DFT results

Compound & Space group & Case & Theory & Remark & Result & experiment \\
\hline
Hf3Rh5 on Ga2AsSb(110) & - & - & DFT (r2SCAN) & - & interfacial energy γ 0.51 J m-2 & - \\
Al3BC & P63/mmc & - & r²SCAN + spin-orbit coupling & The undoped crystal's own electrons and holes change the coefficient by 10 μV/K or more up to 10¹⁸ per cm³ at 600 K and up to 10¹⁹ at 900 K, and the second set's often at heavier doping and lower temperature too. Those values hang on the gap, and on giving electrons and holes the same relaxation time. r2SCAN usually makes a gap too narrow. HSE06 gives these bands a gap of 0.99 eV & intrinsic thermopower at room temperature with a scattering rate proportional to the density of states -895 μV/K & - \\
Er/BeTe (001) interface & - & - & DFT (r2SCAN) & - & interfacial energy γ -1.45 J m-2 & - \\
IrZnGa2 & Cmcm & 193Ir Mössbauer spectrum & DFT (r2SCAN) & - & nuclear quadrupole splitting of Ir 3.35 mm/s; electric field gradient V$_{zz}$ at Ir 20.7 ×10²¹ V/m²; EFG asymmetry (Ir) 0.57 & - \\
HfTi$_2$Ir & Immm & - & DFT (r2SCAN) & - & electric field gradient V$_{zz}$ at Hf -9.95 ×10²¹ V/m²; EFG asymmetry (Hf) 0.19; size of the Hf NMR quadrupolar coupling C$_Q$ 811 MHz; highest nuclear quadrupole resonance frequency of hafnium 173 MHz & - \\
stannite CZTSe & - & hole transport & HSE06 + spin-orbit coupling & - & max. power factor/τ (T = 300 K) 10 ×10¹⁰ W/(m K² s); max. power factor/τ (T = 600 K) 35 ×10¹⁰ W/(m K² s); max. power factor/τ (T = 900 K) 66 ×10¹⁰ W/(m K² s) & - \\
spinel tin nitride & Fd$\bar{3}$m & - & MS2 & - & C$_{33}$ 270 GPa; C$_{44}$ 131 GPa; C$_{66}$ 131 GPa & - \\
TiTa$_3$S$_6$ & P6$_3$22 & - & DFT (r2SCAN) & - & average net Bader charge per Ti atom 1.63 e; average net Bader charge per Ta atom 1.63 e; average net Bader charge per S atom -1.08 e & - \\
Cu$_2$WO$_4$ & P$\bar{1}$ & Gd$_{\mathrm{Cu}}$, Wyckoff position 2i (0.22, 0.7, 0.4) & r²SCAN with HSE06 band edges & further charges may be stable; 4f levels left out & charge-state transition level (+/2+) referenced to the VBM 1.40 eV; charge-state transition level (+/2+) under the CBM 0.94 eV & - \\
Ni(CO$_3$)(O$_2$) & P1 & - & r²SCAN+U+rVV10 & - & elastic constant C$_{45}$ -1.0 GPa; elastic constant C$_{46}$ 4.0 GPa; elastic constant C$_{56}$ -1.0 GPa & - \\
Zr$_2$IrP & P2$_1$/m & - & DFT (r2SCAN) & - & electric field gradient V$_{zz}$ at Ir 10.6 ×10²¹ V/m²; EFG asymmetry (Ir) 0.44; size of the Ir NMR quadrupolar coupling C$_Q$ 208 MHz; highest nuclear quadrupole resonance frequency of iridium 107 MHz & - \\
Ag$_3$AuZn$_4$ & I4/mmm & 197Au Mössbauer parameters & DFT (r2SCAN) & - & nuclear quadrupole splitting of Au 0.45 mm/s; electric field gradient V$_{zz}$ at Au 4.24 ×10²¹ V/m²; EFG asymmetry (Au) 0.00 & - \\
Cs$_4$AuBr$_7$ & C2/m & 197Au Mössbauer parameters & r²SCAN+rVV10 & - & nuclear quadrupole splitting of Au -2.81 mm/s; electric field gradient V$_{zz}$ at Au -26.2 ×10²¹ V/m²; EFG asymmetry (Au) 0.27 & - \\
Tm$_6$UO$_{12}$ & R$\bar{3}$ & C$_{\mathrm{O}}$, 18f lattice site located at 0.03, 0.2, 0.89 & r²SCAN with HSE06 band edges & further charges may be stable & PL FWHM (300 K, hole capture, initial charge +3) 0.68 eV & - \\
BaMnV2O8 & C2/m & - & r²SCAN + spin-orbit coupling & - & magnetic anisotropy constant K 0.015 MJ/m³; MAE 0.016 meV per magnetic atom & - \\
ScTaPt$_2$ & Amm2 & - & DFT (r2SCAN) & - & electric field gradient V$_{zz}$ at Ta -1.96 ×10²¹ V/m²; EFG asymmetry (Ta) 0.84 & - \\
Ce$_2$H$_4$Se & R$\bar{3}$m & - & DFT (r2SCAN) & - & net spin moment 0.29 μ_B/atom & - \\
Cu$_3$Mg$_2$SbO$_6$ & R$\bar{3}$c & V$_{\mathrm{Sb}}^{0}$, antimony chemical potential at its upper limit & DFT (r2SCAN) & ends as Cu on Sb's site, 4.6 Å from a vacancy of Cu & E$_{form}$ 5.33 eV & - \\
Ag3Sn2Si3P6 & I-43m & at 300 K & DFT (r2SCAN) & - & wavenumber below which modes carry 50% of the heat in a polycrystal with 100 nm grains 42 1/cm; wavenumber below which modes carry 90% of the heat in a polycrystal with 100 nm grains 289 1/cm & - \\
Ca$_5$Ta$_4$O$_{15}$ & P$\bar{3}$c1 & free carriers (electrons) & HSE06 + spin-orbit coupling & - & max. power factor/τ (T = 300 K) 11 ×10¹⁰ W/(m K² s); max. power factor/τ (T = 600 K) 24 ×10¹⁰ W/(m K² s); max. power factor/τ (T = 900 K) 32 ×10¹⁰ W/(m K² s) & - \\
AuGaSb & P$\bar{1}$ & - & DFT (r2SCAN) & - & electric field gradient V$_{zz}$ at Au -13.0 ×10²¹ V/m²; EFG asymmetry (Au) 0.93; size of the Au NMR quadrupolar coupling C$_Q$ 172 MHz; highest nuclear quadrupole resonance frequency of gold 97.7 MHz & - \\
Sr$_8$PdZn$_2$ & C2/m & - & r²SCAN+rVV10 & - & ρ × λ (worst axis) 65.1 ×10⁻¹⁶ Ω m² & - \\
Ni14PtCu & Amm2 & - & DFT (r2SCAN) & - & electric field gradient V$_{zz}$ at Pt 1.32 ×10²¹ V/m²; EFG asymmetry (Pt) 0.28 & - \\
ScMnCoB2 & I-4m2 & - & r²SCAN + spin-orbit coupling & - & magnetic anisotropy constant K 1.47 MJ/m³; MAE 0.24 meV per magnetic atom & - \\
Y$_5$AlGe$_2$ & I4/mcm & - & DFT (r2SCAN) & - & electric field gradient V$_{zz}$ at Al -0.27 ×10²¹ V/m² & - \\
Ag$_4$Au$_4$In & I4/mmm & 197Au Mössbauer parameters & DFT (r2SCAN) & - & nuclear quadrupole splitting of Au -0.24 mm/s; electric field gradient V$_{zz}$ at Au -2.24 ×10²¹ V/m²; EFG asymmetry (Au) 0.31 & - \\
Pb$_2$V$_2$O$_5$(SeO$_3$)$_2$ & P$\bar{1}$ & at the r²SCAN equilibrium geometry & evGW0 & - & calculated VBM–CBM gap 4.54 eV & Pb2V2O5(SeO3)2 (triclinic): band gap = 2.39 eV \\
ZnGa$_3$ON$_3$ & P1 & Al$_{\mathrm{Zn}}$, 1a site (0.49, 0.5, 0.5), in equilibrium with the host's decomposition products & r²SCAN with HSE06 band edges & further charges may be stable & defect formation energy at mid-gap 0.16 eV & - \\
Y$_8$IrAu$_2$ & C2/m & 197Au Mössbauer parameters & DFT (r2SCAN) & - & nuclear quadrupole splitting of Au -2.39 mm/s; electric field gradient V$_{zz}$ at Au -21.5 ×10²¹ V/m²; EFG asymmetry (Au) 0.54 & - \\
La$_8$Rh$_5$Au & I$\bar{4}$ & - & DFT (r2SCAN) & - & electric field gradient V$_{zz}$ at Au -26.4 ×10²¹ V/m²; EFG asymmetry (Au) 0.00; size of the Au NMR quadrupolar coupling C$_Q$ 350 MHz; highest nuclear quadrupole resonance frequency of gold 175 MHz & - \\
Cu$_2$Au$_2$Si & Fmm2 & 197Au Mössbauer parameters & DFT (r2SCAN) & - & nuclear quadrupole splitting of Au 1.37 mm/s; electric field gradient V$_{zz}$ at Au 12.6 ×10²¹ V/m²; EFG asymmetry (Au) 0.38 & - \\
Ta$_4$C$_2$N & R$\bar{3}$m & - & DFT (r2SCAN) & - & lowest bulk plasmon energy 19.39 eV; width of the hyperbolic region 0.00 eV & - \\